DFT results

compound; space group; case; method; remark; result
Mg₂InWO₆; P1, triclinic; -; r²SCAN+U; -; "root-mean-square displacement of tungsten atoms along a at 298 K 0.055 Å; r.m.s. amplitude of vibration of tungsten parallel to the b axis at 298 K 0.054 Å; rms vibrational amplitude of tungsten in the c direction at 298 K 0.055 Å; root-mean-square displacement of oxygen atoms along a at 298 K 0.072 Å; r.m.s. amplitude of vibration of oxygen parallel to the b axis at 298 K 0.073 Å; rms vibrational amplitude of oxygen in the c direction at 298 K 0.076 Å"
Bi₂CrSe₄Cl; C2/m, monoclinic; -; r²SCAN + SOC; -; "magnetocrystalline anisotropy constant 0.18 MJ/m³; magnetic anisotropy ΔE 0.22 meV per magnetic atom"
GaAlO3; Pna21; interstitial Al; r²SCAN with HSE06 band edges; further charges may be stable; "unpaired electron count at charge +3 0.00; unpaired electron count at charge +2 1"
KMgHgCl₅; C2/c, monoclinic; -; r²SCAN+rVV10; -; "zz component of the Hg electric-field-gradient tensor in its principal axis system 12.2 ×10²¹ V/m²; mercury electric field gradient (EFG) asymmetry parameter 0.66; magnitude of the Hg quadrupole coupling constant 114 MHz; frequency of the uppermost Hg NQR line 61.2 MHz"
YFeGe₂; Pnma, orthorhombic; -; r²SCAN + SOC; -; "magnetocrystalline anisotropy constant 0.25 MJ/m³; magnetic anisotropy ΔE 0.11 meV per magnetic atom"
LaAuSn; P6₃/mmc, hexagonal; Mössbauer hyperfine parameters of 197Au; DFT (r2SCAN); -; "quadrupole splitting ΔE_Q of Au 3.88 mm/s; zz component of the Au electric-field-gradient tensor in its principal axis system 36.6 ×10²¹ V/m²; gold electric field gradient (EFG) asymmetry parameter 0.00"
Y₂CuAuO₄; P-6m2, hexagonal; -; DFT (r2SCAN); -; "zz component of the Au electric-field-gradient tensor in its principal axis system -36.7 ×10²¹ V/m²; gold electric field gradient (EFG) asymmetry parameter 0.00; magnitude of the Au quadrupole coupling constant 485 MHz; frequency of the uppermost Au NQR line 243 MHz"
LaPtGa; Pnma, orthorhombic; -; DFT (r2SCAN); -; "zz component of the Pt electric-field-gradient tensor in its principal axis system 33.0 ×10²¹ V/m²; platinum electric field gradient (EFG) asymmetry parameter 0.05"